DFT results

crystal & symmetry & system & functional & elastic strain energy [meV atom⁻¹] & mean in-plane stress (negative in compression) [GPa] \\
\hline
Sc2AlN3 & Immm & -3% biaxial strain in the (001) plane & GGA-PBEsol & 31.45 & -16.75 \\